{"compound": "HfMg14Sn", "space_group": "#38", "system": "neutral interstitial O, 32-atom cell, from the pure elements", "method": "PBE", "formation energy [eV]": -4.34}